DFT results

Task: estimate the derived from G0W0 with the Bethe-Salpeter equation (from r²SCAN) result for Ba3(BO3)P (space group R3m).
Answer: calculated abs(E_g,opt − 2.1 eV) 0.09 eV